When RuPt2Al3 (P4/mmm) is calculated with PET-MAD-S 1.6 (machine-learned potential), the mean atomic volume is 14.0 Å³/atom.